formula; symmetry; case; expt.; theory; remark; result
Hf₅Sn₃B; P6₃/mcm, no. 193; (101̄0) surface; -; r²SCAN; -; electron work function 4.36 eV
ZnMnGeO4; Pnma; (201) surface; -; r²SCAN; -; surface energy σ 0.87 J m⁻²
LiAg₃Mn₂O₆; C2/m, no. 12; -; -; r²SCAN+U; -; volume per atom 11.4 Å^3/atom
columbite magnesium metaniobate; -; (010) surface; -; HSE06, as a correction to r²SCAN+rVV10; about 0.7 eV less on a face of like energy; "HSE06 ionization potential 8.54 eV; depth of the HSE06 conduction band edge below the vacuum level at the most stable surface 3.34 eV"
Ag3BiSe4; C2/m; (111) surface; -; r²SCAN+rVV10; -; electron work function 4.77 eV
Hf₃₆GaSn₁₈P₁₇; P3̄m1, no. 164; -; -; r²SCAN; -; formation energy from the elements -0.86 eV per atom
Sc₂GaTe; Cmcm, no. 63; -; -; PBEsol; -; "mass density 5.49 g/cc; E_compound − E_competing phases -4 meV/atom; electronic density of states at the Fermi level N(EF) 0.75 per eV per atom"
YZr₅N₆; C2/m, no. 12; -; -; r²SCAN+rVV10; -; net magnetic moment μ 0.00 μB per atom
rubidium platinocyanide; Imma, no. 74; -; -; evGW0 from r²SCAN; -; evGW0 direct band gap 4.75 eV
Hf₃Sn; I4/mmm, no. 139; C interstitial; -; r²SCAN; -; "binding energy Eb of one inserted C atom 0.78 eV; change in cell volume induced by one extra carbon atom 7.4 Å^3; change in total magnetic moment of the cell on adding one C atom 0.00 μB"
Hf₂Co₂Zn; P4/mbm, no. 127; -; -; r²SCAN; -; volume per atom 15.7 Å^3/atom
PbSnO3; I4/m; -; PbSnO3 (phase not stated): density = 8.1 g/cm³; r²SCAN; -; "mass density 7.29 g/cc; E_compound − E_competing phases 129 meV/atom; cohesion energy 4.43 eV per atom"
NiSi₆₄; R3̄m, no. 166; Cu interstitial; -; r²SCAN; may include the filling of a band; binding energy Eb of one inserted Cu atom -1.45 eV
VCrGeC; P3̄m1, no. 164; -; -; r²SCAN; -; "mass density 6.55 g/cc; E_compound − E_competing phases 18 meV/atom; cohesion energy 5.21 eV per atom; electronic density of states at the Fermi level N(EF) 0.46 per eV per atom"
Ta₂V₃Ru; P3̄m1, no. 164; -; -; r²SCAN+rVV10; -; "average surface energy of the equilibrium crystal shape 3.14 J m⁻²; degree of flatness of the equilibrium particle shape 1; elongation of the equilibrium morphology 1; Wulff shape sphericity Ψ 0.97; ΔEf (5 nm particle) 0.202 eV per atom"
wurtz-stannite Li₂CdSnS₄; -; -; -; r²SCAN+rVV10; -; "splitting between the lowest and next conduction bands at the conduction band minimum 0.64 eV; smallest energy separation to the next band among states near the valence band maximum 0.00 eV; mh* along the lightest direction 1.21 m₀; maximum eigenvalue of the hole effective-mass tensor 2.18 m₀; splitting between the spin-up and spin-down valence band maxima 0.00 eV; energy separation between the highest and second-highest valence bands at the VBM k-point 0.04 eV"
ordered Ga₀.₇₅Al₀.₂₅N; Pm, no. 6; -; -; the study of doping limits (r²SCAN, against HSE06's band edges); -; "n-type doping limit below the conduction band minimum -0.85 eV; Fermi-level limit for hole doping, measured upward from the top of the valence band 0.29 eV; lower of the n-type and p-type doping limits -0.85 eV"
Sc₆O; P3̄1m, no. 162; (112̄0) surface; -; r²SCAN+rVV10; -; electron work function 3.55 eV
Ti₃VO₈; C222, no. 21; -; -; r²SCAN+U+rVV10; -; K0 144 GPa
rhombohedral silver antimony ditelluride; -; -; -; r²SCAN+rVV10; -; "shear modulus 21 GPa; E 56 GPa"
ZnBeSi2N4; I-4; -; -; DD-RSH-CAM with spin-orbit coupling; -; calculated excess of the smallest direct bandgap over the fundamental bandgap at the DD-RSH-CAM level 0.18 eV
Ba3Cu2O6; I4/mmm; -; -; r²SCAN; -; formation energy from the elements -1.88 eV per atom
PbCu₂HgSeS₃; Cm, no. 8; -; -; HSE06; -; calculated Eg 0.00 eV
Re₂N; P6₃/mmc, no. 194; -; -; LDA; -; net magnetic moment μ 0.00 μB per atom
Y₂Pt₃Cu; P6₃/mmc, no. 194; (101̄1) surface; -; r²SCAN; -; surface energy σ 1.54 J m⁻²
Pd₇Ge; Fm3̄m, no. 225; (111) surface; -; r²SCAN; -; "oxygen adsorption energy calculated with the r²SCAN functional 1.123 eV; DFT-r2SCAN OOH adsorption energy 3.65 eV; E_ads(O) − E_ads(OOH) (r²SCAN) -2.53 eV"
YZr₃N₄; R3̄m, no. 166; -; -; r²SCAN; -; net magnetic moment μ 0.00 μB per atom
Ag₄Zn₇In₄SnTe₁₆; I4̄, no. 82; -; -; HSEsol; -; volume per atom 31.2 Å^3/atom
Mn₄FeGe; Cmmm, no. 65; (010) surface; -; r²SCAN; -; surface energy σ 1.72 J m⁻²
TiVO₄; C222₁, no. 20; -; -; r²SCAN+U; -; "mass density 4.01 g/cc; E_compound − E_competing phases 30 meV/atom"
gallium monoarsenide; -; -; -; a fit to the RPA's screening (on r²SCAN's bands); -; range-separation parameter of the model dielectric function 1.21 Å⁻¹
Hf3ZnN; Cmcm; (011) surface; -; r²SCAN; -; electron work function 3.74 eV